DFT results

Q: What does PET-OMat-S (machine-learned potential) give for HfNbC2 [R3m]?
A: The frequency of the lowest Γ-point optical mode (negative values denote imaginary frequencies) is 139.8 cm-1.

Task: estimate the GFN1-xTB (tight binding) result for ordered Sn0.25Si0.75 [Pmmn].
Answer: frequency of the lowest Γ-point optical mode (negative values denote imaginary frequencies) 57.55 cm-1

Task: estimate the GGA-PBEsol result for TiRu2Sn [Fm-3m] (on the lattice of ZrRu2Sn).
Answer: frequency of the lowest Γ-point optical mode (negative values denote imaginary frequencies) 167.8 cm-1

Task: estimate the PET-OMat-S (machine-learned potential) result for Cr2Ir [Fd-3m].
Answer: frequency of the lowest Γ-point optical mode (negative values denote imaginary frequencies) 131.9 cm-1

Task: estimate the GFN1-xTB (tight binding) result for germanium carbide [P-6m2] (-3% biaxial strain parallel to (0001), zero out-of-plane strain).
Answer: frequency of the lowest Γ-point optical mode (negative values denote imaginary frequencies) 92.17 cm-1

Task: estimate the rev-vdW-DF2 result for PN2Cl5 [P1].
Answer: frequency of the lowest Γ-point optical mode (negative values denote imaginary frequencies) -44.22 cm-1

Q: What does MACE-MPA-0 (machine-learned potential) give for Sr2CaAl [P4/mmm]?
A: The frequency of the lowest Γ-point optical mode (negative values denote imaginary frequencies) is 73.48 cm-1.

Q: What does HSE give for chalcopyrite copper indium telluride (under biaxial strain of -1% in the (110) plane)?
A: The frequency of the lowest Γ-point optical mode (negative values denote imaginary frequencies) is 50.56 cm-1.

Q: What does r2SCAN+D3(BJ) give for ZrSnPtS6 [Cm]?
A: The frequency of the lowest Γ-point optical mode (negative values denote imaginary frequencies) is 60.13 cm-1.

Q: What does r2SCAN+rVV10 give for tin ditelluride [P-3m1]?
A: The frequency of the lowest Γ-point optical mode (negative values denote imaginary frequencies) is 99.98 cm-1.

Q: What does GGA-PBEsol give for ordered K2S0.5Te0.5 [R-3m]?
A: The frequency of the lowest Γ-point optical mode (negative values denote imaginary frequencies) is 53.18 cm-1, the relative permittivity εr (electronic contribution, averaged over directions) is 3.401, the mean phonon thermal conductivity κph at a temperature of 300 K is 1.179 W/(m·K), the lattice thermal conductivity perpendicular to the c axis at 300 K is 1.175 W/(m·K), the lattice thermal conductivity parallel to c (300 K) is 1.186 W/(m·K) and the isotopically pure lattice thermal conductivity κ_pure at 300 K, averaged over x, y and z is 1.183 W/(m·K).

Q: What does PET-OMat-S (machine-learned potential) give for ordered In0.5Al0.25Ga0.25Te [P1]?
A: The frequency of the lowest Γ-point optical mode (negative values denote imaginary frequencies) is 14.19 cm-1.

Task: estimate the GGA-PBEsol result for Sr2Se3 [I41md] (at 1 GPa).
Answer: frequency of the lowest Γ-point optical mode (negative values denote imaginary frequencies) 22.41 cm-1

Q: What does r²SCAN give for InGaNAs [R3m]?
A: The frequency of the lowest Γ-point optical mode (negative values denote imaginary frequencies) is 35.35 cm-1.

Task: estimate the PET-OMat-S (machine-learned potential) result for Ca3SSe2 [Immm].
Answer: frequency of the lowest Γ-point optical mode (negative values denote imaginary frequencies) 108.8 cm-1, mean phonon thermal conductivity κph at a temperature of 300 K 8.187 W/(m·K) and isotopically pure lattice thermal conductivity κ_pure at 300 K, averaged over x, y and z 8.521 W/(m·K)

Task: estimate the GGA-PBEsol result for ordered TiTa0.5Nb0.5Cu4 [C2/m] (under biaxial strain of -1% in the (010) plane).
Answer: frequency of the lowest Γ-point optical mode (negative values denote imaginary frequencies) 84.89 cm-1